Computed values

Formula & Case & Method & Remark & Result \\
\hline
Si(110), with one H on each top Si atom & reaction Si-H* + MoO2Cl2 → Si-(MoO2Cl2·H)*, 1.25 nm² cell, gas at 10 Pa & transition-state theory on rev-vdW-DF2//r²SCAN+rVV10 & this method missed its lab check on sticking probabilities; with estimated vibrations & Arrhenius activation energy of the reaction from the adsorbed state (250 °C) 0.79 eV; log10 of the rate constant of the reaction from the adsorbed state in s⁻¹ (250 °C) 4.2; log10 of the reverse rate constant in s⁻¹ (250 °C) 3.7; log10 of the forward rate per site in s⁻¹, ignoring the reverse reaction (250 °C) -5.8 \\
amorphous InGaZnO4 & O atom (bonded to 2 In and 2 Zn; 3.58 Å from the defect) at an O vacancy (charge 0; the missing O was bonded to 2 Ga and 2 Zn; nearest metals Ga at 1.4 Å, Zn at 1.6 Å, Zn at 2.3 Å, Ga at 2.4 Å and Zn at 3.5 Å) & r²SCAN & such values missed their lab check; a learned potential made the glass; the sign means little, as η is near 1 & quadrupole coupling C_Q of ¹⁷O -0.87 MHz; field-gradient asymmetry η 0.98 \\
a free-standing (101) film of 4 cation layers cut from anatase (I41/amd) TiO2 & 2×1 cell, with 2 NH3 taken up on each face per 39 Å² cell & r²SCAN on r²SCAN+rVV10 geometries & not checked against measurements & surface energy (mean of both faces, relative to the crystal and free NH3 at 0 K) -0.08 J/m2; energy change from the bare film (per NH3 taken up, negative if favorable) -0.903 eV \\
single V atom on freestanding monolayer 1H-WS2 with one W and its six coordinating S atoms removed & adsorption site, 74-atom periodic sheet & HSE06+rVV10 on r²SCAN+rVV10 geometries & - & highest filled level relative to the vacuum (on the atom's side) -5.96 eV; lowest empty level relative to the vacuum (on the atom's side) -5.30 eV \\
gaseous Pd(allyl)F & name: (allyl)fluoropalladium & ωB97M-V//ωB97X-D3(BJ) & - & C 2p share of the extra electron's orbital in the relaxed anion 54 %; Pd 4d share of the extra electron's orbital in the relaxed anion 38 %; F 2p share of the extra electron's orbital in the relaxed anion 4 %; root-mean-square radius of the extra electron's orbital in the relaxed anion 1.9 Å \\
reaction Ti(NH3)CpCl2* → TiCpCl2* + NH3* on N/Ti-terminated TiN(100) & - & r²SCAN+rVV10//rev-vdW-DF2 & this method puts whole depositions too far uphill & reaction energy (each species adsorbed separately) -0.94 eV \\
(01-12)-oriented InF3 surface & reaction In(CO)2* + 3 F* → In vacancy + InF3(CO)2(g) at a top In atom (originally bonded to 6 F), 1.17 nm^2 surface supercell & ωB97M-V//r²SCAN+rVV10 & not checked against measurements; a state may be metastable & desorption energy of the etch product 3.20 eV \\
the reaction Al(CH3)3I* → Al(CH3)2I* + CH3* on Al/Sc-terminated Al3Sc(111) & - & r²SCAN+rVV10//rev-vdW-DF2 & this method puts whole depositions too far uphill; an adsorbate has partly split & reaction energy (each species adsorbed separately) -0.43 eV \\